Simulation summary

- Sc2InAlN4 (P2/m), +3.6% uniaxial strain along [100]: evGW0@PBEsol calculated direct band gap 2.993 eV